Calculated properties

Task: estimate the r2SCAN ΔSCF on r2SCAN+rVV10 geometries result for a C atom (in a molecule with no bond to the surface; bonded to 3 H and N; one of 3 alike) of intact adsorbed NMe3 on (101)-oriented α-cristobalite SiO2 with a single-silanol surface concentration of 4.9 × 10¹⁴ cm⁻² (coverage 0.61 per nm²) (remark: not checked against measurements).
Answer: core-level C 1s binding-energy shift (relative to C bonded to 3 H and N in gaseous NMe3) 0.33 eV, initial-state part of the C 1s shift (relative to C bonded to 3 H and N in gaseous NMe3) 1.03 eV and final-state (screening) part of the C 1s shift (relative to C bonded to 3 H and N in gaseous NMe3) -0.70 eV